Calculated properties

Calculations on ScAuGe (P6_3mc, No. 186) with HSE06 yield a DOS within ~0.2 eV of EF of 0.218 states/eV per atom. With rev-vdW-DF2, we obtain for InAl3AsBi3 (R3m, No. 160) a DOS within ~0.2 eV of EF of 0.086 states/eV per atom. Calculations on L12 Au3Cu (-1% isotropic strain within the (110) plane) with r²SCAN (remark: doubtful: the k-mesh, or the interpolation on it, may be too coarse) yield a DOS within ~0.2 eV of EF of 0.307 states/eV per atom and a Fermi velocity averaged over the Fermi surface of 9.013 10⁵ m/s. Calculations on Ti2V2CN3 (Imm2, No. 44) with HSE06 yield a DOS within ~0.2 eV of EF of 0.426 states/eV per atom. With LDA, we obtain for V2CSn MAX phase a DOS within ~0.2 eV of EF of 0.737 states/eV per atom. Calculations on V2PtC (R3m, No. 160) with PBEsol yield a DOS within ~0.2 eV of EF of 0.697 states/eV per atom, a Fermi velocity averaged over the Fermi surface of 3.098 10⁵ m/s, a VRH shear modulus G of 127.8 GPa, a Young's modulus (Voigt–Reuss–Hill average) of 330.2 GPa, a c11 of 430.1 GPa and a c12 of 169.0 GPa. Calculations on Zr2TiAuN (P4/mmm, No. 123) (same cell size and shape as Zr2VAuN) with PBEsol yield a DOS within ~0.2 eV of EF of 0.820 states/eV per atom, a spin polarization P close to the Fermi level of -8.43 % and a largest local magnetic moment (spin contribution) of 0.244 μB. With r2SCAN+SOC, we obtain for PdAg (Pmmn) a DOS within ~0.2 eV of EF of 0.492 states/eV per atom and a Fermi velocity averaged over the Fermi surface of 4.676 10⁵ m/s.